1. Nb1 Si1 Ti1 (#189): DFT (PBEsol) (remark: doubtful) resistivity from phonons at 300 K (in the basal plane) 94.21 μΩ cm, resistivity from phonons at 300 K (along c) 119.2 μΩ cm, electron-phonon coupling constant λ 0.370, electrons' mean free path at 300 K 2.829 nm
2. Ba1 Cu1 Li1 Si1 (#160): DFT (r2SCAN) resistivity from phonons at 300 K (in the basal plane) 29.27 μΩ cm, resistivity from phonons at 300 K (along c) 91.65 μΩ cm, electron-phonon coupling constant λ 0.341, electrons' mean free path at 300 K 7.664 nm
3. Ti3Ni (P4/mmm): DFT (PBEsol) resistivity from phonons at 300 K (in the basal plane) 42.78 μΩ cm, resistivity from phonons at 300 K (along c) 54.56 μΩ cm, electrons' mean free path at 300 K 2.497 nm
4. ZnGeAs2 (R3m), on the lattice of ZnSnAs2: DFT (PBEsol) (remark: doubtful) resistivity from phonons at 300 K (in the basal plane) 58.31 μΩ cm, resistivity from phonons at 300 K (along c) 90.82 μΩ cm, electron-phonon coupling constant λ 0.239, electrons' mean free path at 300 K 9.544 nm